First-principles data

* L12 MnPt3 in Pm-3m, Ti substituting for Mn, 1 in 8: HSE06 (remark: doubtful) DOS within ~0.4 eV of E_F 0.492 states/eV per atom
* V2MoSi in Ama2: LDA DOS within ~0.4 eV of E_F 0.846 states/eV per atom
* La2MnIr3Si4 in C222, orthorhombic, As_Si (site 3 of 3), 1 in 12: HISS DOS within ~0.4 eV of E_F 0.413 states/eV per atom, spin polarization P close to the Fermi level 0.98 %, total spin moment m_s of the cell 11.77 μB, largest on-site spin moment 4.063 μB
* MgSc3Au2 in P4/mmm, tetragonal: HSE06 DOS within ~0.4 eV of E_F 0.571 states/eV per atom
* Hf2NbTe6, V_Te^{0} (next to 3 Hf) in a sheet, 27-atom cell: optB88-vdW DOS within ~0.4 eV of E_F 0.437 states/eV per atom
* SrCu3Ge2 in P63/mmc, neutral Sr interstitial, 36-atom cell: HSE06 DOS within ~0.4 eV of E_F 0.319 states/eV per atom
* MgLa3Ag4 in P4/mmm, tetragonal, V_Ag^{0} (13-fold site), 32-atom cell: r²SCAN DOS within ~0.4 eV of E_F 0.863 states/eV per atom
* Ti5Hf2C2N5 in C2/m, monoclinic, V_Hf^{0}, 42-atom cell: HSE06 DOS within ~0.4 eV of E_F 0.225 states/eV per atom